DFT results

According to r2SCAN+rVV10, O3 adsorbed on the clean m-ZrO2(001) surface (coverage 0.93 per nm², intact) (remark: the surface is metastable, as it has a lower form; at best metastable, as a reacted form is lower in r2SCAN+rVV10; a bond of the surface opens) has a distortion energy of the surface on adsorption of 1.92 eV, an E(adsorbate in adsorbed geometry) − E(relaxed free adsorbate) of 1.15 eV, an adsorbate-surface interaction energy relative to the deformed fragments of -4.85 eV, a nonlocal dispersion contribution to the adsorption energy of -0.25 eV, a zero-point energy change upon adsorption (ΔZPE) of 0.05 eV and a highest harmonic ν̃ of the adsorbate of 958 1/cm.

According to r2SCAN+rVV10, SiF4/Al(111), clean surface (coverage 0.91 per nm², intact) has a distortion energy of the surface on adsorption of 0.00 eV, an E(adsorbate in adsorbed geometry) − E(relaxed free adsorbate) of 0.00 eV, an adsorbate-surface interaction energy relative to the deformed fragments of -0.21 eV, a nonlocal dispersion contribution to the adsorption energy of -0.14 eV, a zero-point energy change upon adsorption (ΔZPE) of 0.00 eV and a highest harmonic ν̃ of the adsorbate of 1022 1/cm.

At the r2SCAN+rVV10 level, GaMe3 adsorbed on fluorinated bixbyite Y2O3(111), with 9.3 F per nm² (coverage 0.52 per nm², intact) (remark: one of several forms of this termination) shows a distortion energy of the surface on adsorption of 0.20 eV, an E(adsorbate in adsorbed geometry) − E(relaxed free adsorbate) of 0.41 eV, an adsorbate-surface interaction energy relative to the deformed fragments of -2.11 eV and a nonlocal dispersion contribution to the adsorption energy of -0.38 eV.

According to r2SCAN+rVV10, W(NtBu)2(NMe2)2 adsorbed on hydroxylated bixbyite In2O3(111), with 3.4 bridging OH per nm² (coverage 0.56 per nm², intact) (remark: a bond of the surface opens) has a distortion energy of the surface on adsorption of 1.65 eV, an E(adsorbate in adsorbed geometry) − E(relaxed free adsorbate) of 1.77 eV, an adsorbate-surface interaction energy relative to the deformed fragments of -5.35 eV and a nonlocal dispersion contribution to the adsorption energy of -1.18 eV.

At the r2SCAN+rVV10 level, pyridine adsorbed on Ge(110), with one H on each top Ge atom (coverage 0.74 per nm², intact) shows a distortion energy of the surface on adsorption of 0.01 eV, an E(adsorbate in adsorbed geometry) − E(relaxed free adsorbate) of 0.00 eV, an adsorbate-surface interaction energy relative to the deformed fragments of -0.37 eV and a nonlocal dispersion contribution to the adsorption energy of -0.24 eV.

According to r2SCAN+rVV10, CO2 adsorbed on bare InP(110) (coverage 0.68 per nm², intact) has a distortion energy of the surface on adsorption of 0.01 eV, an E(adsorbate in adsorbed geometry) − E(relaxed free adsorbate) of 0.00 eV, an adsorbate-surface interaction energy relative to the deformed fragments of -0.40 eV, a nonlocal dispersion contribution to the adsorption energy of -0.16 eV, a zero-point energy change upon adsorption (ΔZPE) of 0.02 eV and a highest harmonic ν̃ of the adsorbate of 2382 1/cm.

According to r2SCAN+rVV10, MoO2Cl2 adsorbed on hydroxyl-terminated MgO(111) with 13.1 bridging OH groups per nm² (coverage 1.09 per nm², intact) (remark: a bond of the surface opens) has a distortion energy of the surface on adsorption of 1.14 eV, an E(adsorbate in adsorbed geometry) − E(relaxed free adsorbate) of 1.35 eV, an adsorbate-surface interaction energy relative to the deformed fragments of -3.75 eV, a nonlocal dispersion contribution to the adsorption energy of -0.34 eV, a zero-point energy change upon adsorption (ΔZPE) of 0.03 eV and a highest harmonic ν̃ of the adsorbate of 985 1/cm.

At the r2SCAN+rVV10 level, InMe3 adsorbed on GaAs(100)-(2×2), ending in As-S pairs (coverage 0.78 per nm², intact) (remark: at best metastable, as a reacted form is lower in r2SCAN+rVV10) shows a distortion energy of the surface on adsorption of 0.02 eV, an E(adsorbate in adsorbed geometry) − E(relaxed free adsorbate) of 0.06 eV, an adsorbate-surface interaction energy relative to the deformed fragments of -0.98 eV and a nonlocal dispersion contribution to the adsorption energy of -0.40 eV.

According to r2SCAN+rVV10, SiH3(NMe2) adsorbed on bare zinc-blende ZnS(110) (coverage 0.82 per nm², intact) has a distortion energy of the surface on adsorption of 0.35 eV, an E(adsorbate in adsorbed geometry) − E(relaxed free adsorbate) of 0.22 eV, an adsorbate-surface interaction energy relative to the deformed fragments of -1.58 eV and a nonlocal dispersion contribution to the adsorption energy of -0.37 eV.

At the r2SCAN+rVV10 level, SiHCl3 on amorphous Al2O3 (7.2 F per nm²) (coverage 0.90 per nm², intact) (remark: one small patch, and a learned potential made the glass; the surface is metastable, as it has a lower form; at best metastable, as a reacted form is lower in r2SCAN+rVV10) shows a distortion energy of the surface on adsorption of 0.14 eV, an E(adsorbate in adsorbed geometry) − E(relaxed free adsorbate) of 0.08 eV, an adsorbate-surface interaction energy relative to the deformed fragments of -0.93 eV, a nonlocal dispersion contribution to the adsorption energy of -0.28 eV, a zero-point energy change upon adsorption (ΔZPE) of 0.02 eV and a highest harmonic ν̃ of the adsorbate of 2357 1/cm.

According to r2SCAN+rVV10, CO adsorbed on bare β-Si3N4(10-10) (coverage 0.76 per nm², intact) (remark: a bond of the surface opens) has a distortion energy of the surface on adsorption of 1.86 eV, an E(adsorbate in adsorbed geometry) − E(relaxed free adsorbate) of 0.21 eV, an adsorbate-surface interaction energy relative to the deformed fragments of -3.62 eV, a nonlocal dispersion contribution to the adsorption energy of -0.12 eV, a zero-point energy change upon adsorption (ΔZPE) of 0.14 eV and a highest harmonic ν̃ of the adsorbate of 1814 1/cm.

According to r2SCAN+rVV10, B2H6/Si(111):Cl, with each top-layer Si bonded to a single Cl (coverage 0.87 per nm², intact) has a distortion energy of the surface on adsorption of 0.00 eV, an E(adsorbate in adsorbed geometry) − E(relaxed free adsorbate) of 0.00 eV, an adsorbate-surface interaction energy relative to the deformed fragments of -0.19 eV and a nonlocal dispersion contribution to the adsorption energy of -0.13 eV.